Simulation summary

- Ba9In4N (space group P-1): r²SCAN+D4 electronic density of states near the Fermi level (within about 0.4 eV) 0.957 states/eV per atom
- Ti2MoCo (space group Fm-3m), Hf-on-Ti substitution (Hf_Ti), 1 in 16: DFT-HSE06 electronic density of states near the Fermi level (within about 0.4 eV) 0.493 states/eV per atom
- Co2AlSi (space group Fm-3m): DFT-PBEsol electronic density of states near the Fermi level (within about 0.4 eV) 0.469 states/eV per atom, DOS spin polarization near E_F 18.11 %, maximum local spin moment 0.597 μ_B
- Hf5Ga3 (space group P6_3/mcm): DFT (LDA) electronic density of states near the Fermi level (within about 0.4 eV) 0.774 states/eV per atom
- Hf5Co2Pt (space group Fmmm): DFT-r2SCAN electronic density of states near the Fermi level (within about 0.4 eV) 0.973 states/eV per atom
- La2Pd4AgSb3 (space group C222), Bi substituting for Sb (5-fold site), 1 in 9: DFT-HSE06 electronic density of states near the Fermi level (within about 0.4 eV) 0.293 states/eV per atom
- Ca2RuRh3Si4 (space group P-4m2), Ir-on-Rh substitution (Ir_Rh) (site 2 of 3), 1 in 12: DFT-PBEsol electronic density of states near the Fermi level (within about 0.4 eV) 0.383 states/eV per atom
- Cs2Ag2CrTe4 (space group C2/m): r²SCAN+rVV10 electronic density of states near the Fermi level (within about 0.4 eV) 0.375 states/eV per atom, DOS spin polarization near E_F 13.89 %, maximum local spin moment 3.366 μ_B
- HfNbCN (space group P3m1): DFT-PBEsol electronic density of states near the Fermi level (within about 0.4 eV) 0.330 states/eV per atom
- Ba2HfNbO6 (space group I4/mmm): DFT-HSE06 electronic density of states near the Fermi level (within about 0.4 eV) 0.210 states/eV per atom
- MoPd9Ag2 (space group P4/mmm), Pt substituting for Pd (site 1 of 4), 1 in 18: DFT-PBEsol electronic density of states near the Fermi level (within about 0.4 eV) 1.006 states/eV per atom
- CoCuAl (space group F-43m), Pt-on-Cu substitution (Pt_Cu), 1 in 8: DFT-PBEsol (remark: doubtful) electronic density of states near the Fermi level (within about 0.4 eV) 1.054 states/eV per atom, DOS spin polarization near E_F -3.78 %, total spin moment per cell 1.069 μ_B, maximum local spin moment 0.996 μ_B
- Zr4TiIn5 (space group P4/mmm), neutral Zr vacancy defect (Vac_Zr) (site 2 of 2), 40-atom cell: DFT-r2SCAN electronic density of states near the Fermi level (within about 0.4 eV) 0.620 states/eV per atom
- Y8SbTe4Se3 (space group R-3m), neutral Se vacancy defect (Vac_Se), 32-atom cell: SOGGA11 electronic density of states near the Fermi level (within about 0.4 eV) 0.529 states/eV per atom
- CaPdIn5 (space group P4/mmm), Sn-on-In substitution (Sn_In) (11-fold site), 1 in 20: DFT-r2SCAN electronic density of states near the Fermi level (within about 0.4 eV) 0.359 states/eV per atom
- Mg2IrCuO6 (space group R3), Cd-on-Cu substitution (Cd_Cu), 1 in 4: DFT-PBEsol electronic density of states near the Fermi level (within about 0.4 eV) 0.581 states/eV per atom